DFT results

When MoWCSi (P31m) is calculated with DFT-PBEsol, the theoretical density is 10.75 g cm⁻³, the mean distance to the closest neighbouring atom is 2.280 Å, the lattice parameter a is 5.128 Å, the lattice parameter c is 6.511 Å, the mean separation ⟨d⟩ between molybdenum and its 3 closest neighbors is 2.208 Å and the mean separation ⟨d⟩ between tungsten and its 3 closest neighbors is 2.196 Å.
We ran DFT-r2SCAN on V3Bi2 (R-3m) and found that its theoretical density is 9.908 g cm⁻³, its mean distance to the closest neighbouring atom is 2.684 Å, its lattice parameter a is 5.649 Å, its lattice parameter c is 20.77 Å and its mean separation ⟨d⟩ between bismuth and its 6 closest neighbors is 2.854 Å.
We ran DFT-r2SCAN on Th3ScAs4 (Pm-3m) and found that its theoretical density is 8.274 g cm⁻³, its mean distance to the closest neighbouring atom is 2.967 Å, its lattice parameter a is 5.933 Å, its mean separation ⟨d⟩ between thorium and its 6 closest neighbors is 2.967 Å and its mean separation ⟨d⟩ between scandium and its 6 closest neighbors is 2.967 Å.
When GeSiO4 (C2221) is calculated with DFT-PBEsol, the theoretical density is 3.114 g cm⁻³, the mean distance to the closest neighbouring atom is 1.649 Å, the lattice parameter a is 7.076 Å, the b is 7.080 Å, the lattice parameter c is 7.013 Å and the mean separation ⟨d⟩ between germanium and its 4 closest neighbors is 1.742 Å.
We ran DFT-PBE on SnC3Si20 (P3m1) and found that its theoretical density is 2.712 g cm⁻³, its mean distance to the closest neighbouring atom is 2.178 Å, its lattice parameter a is 7.464 Å, its lattice parameter c is 9.094 Å, its mean separation ⟨d⟩ between tin and its 4 closest neighbors is 2.564 Å and its mean separation ⟨d⟩ between carbon and its 4 closest neighbors is 2.074 Å.
We ran DFT-PBE on SnO2 (R32) and found that its theoretical density is 3.113 g cm⁻³, its mean distance to the closest neighbouring atom is 1.954 Å, its lattice parameter a is 9.489 Å, its lattice parameter c is 9.279 Å and its mean separation ⟨d⟩ between tin and its 4 closest neighbors is 1.957 Å. Measurements on SnO2 (P42/mnm) find a density of 7 g/cm³ (288 to 298 K).
When Sc2PCl3 (P4/mmm) is calculated with DFT-PBE, the theoretical density is 2.759 g cm⁻³, the mean distance to the closest neighbouring atom is 2.538 Å, the lattice parameter a is 5.229 Å, the lattice parameter c is 5.000 Å and the mean separation ⟨d⟩ between chlorine and its 2 closest neighbors is 2.538 Å.
We ran DFT-r2SCAN on TaNbCN (I-4m2) and found that its theoretical density is 11.40 g cm⁻³, its mean distance to the closest neighbouring atom is 2.203 Å, its lattice parameter a is 4.437 Å, its lattice parameter c is 8.878 Å, its mean separation ⟨d⟩ between niobium and its 6 closest neighbors is 2.226 Å and its mean separation ⟨d⟩ between tantalum and its 6 closest neighbors is 2.212 Å.